{"formula": "the aqueous equilibrium [Cu(NO3)2(H2O)4] + NO3⁻ ⇌ [Cu(NO3)3(H2O)2]⁻ + 2 H2O", "case": "ligand, in any protonation state: nitrate", "xc": "ωB97M-V/C-PCM//B3LYP-D4 with no outer waters", "remark": "the same calculation in ωB97M-V/SMD missed its lab check", "log10 of the binding constant at 25 °C": 3.7}
{"formula": "NH2/NH-terminated β-Si3N4(0001) (6.0 and 6.0 nm⁻², respectively)", "case": "reaction N-H* + N-Si(NH2)3* → (N)2Si(NH2)2* + NH3 (condensation; following N-H* + SiCl4 → N-SiCl3* + HCl and then N-SiCl3* + NH3 → N-SiCl2(NH2)* + HCl and then N-SiCl2(NH2)* + NH3 → N-SiCl(NH2)2* + HCl and then N-SiCl(NH2)2* + NH3 → N-Si(NH2)3* + HCl; the grafted Si is bonded to one NH of the surface), simulation box cross-sectional area: 1.50 nm2", "xc": "HSE06-D3(BJ)//r²SCAN+rVV10", "calculated gap of the thin slab with its surface states (before the step) [eV]": 4.11, "highest occupied level of the slab (before the step, relative to vacuum) [eV]": -4.95, "lowest unoccupied level of the slab (before the step, relative to vacuum) [eV]": -0.84, "calculated gap of the thin slab with its surface states (at the transition state) [eV]": 3.60, "calculated gap of the thin slab with its surface states (after the step, with any gaseous product gone) [eV]": 4.18, "highest occupied level of the slab (after the step, with any gaseous product gone, relative to vacuum) [eV]": -5.00}